First-principles data

| Crystal | System | Theory | Minimum N-Al distance [Å] | Minimum N-Ru distance [Å] | GB expansion along the plane normal, referenced to the clean GB [Å] |
|---|---|---|---|---|---|
| Σ5 (210)[001] symmetrical tilt grain boundary of CsCl-type RuAl with interstitial nitrogen | solute concentration per unit boundary area: 0.84 nm⁻² | DFT-r2SCAN | 1.87 | 2.08 | 0.06 |